Computed values

NiGaF6 (R-3), calculated at 300 K
functional: r2SCAN+U
a-axis κph within one 100 nm crystallite: 7.2 W/m-K
lattice thermal conductivity along the b axis within a single 100 nm grain: 7.2 W/m-K
κL along c in a single 100 nm grain: 9.8 W/m-K